Computed values

Task: estimate the PET-OMat-S (machine-learned potential) result for the point defect Va_Al⁰ (13-fold site) in Ir3Al4 (space group R-3m) (28-atom cell, Al-rich).
Answer: energy of formation 3.32 eV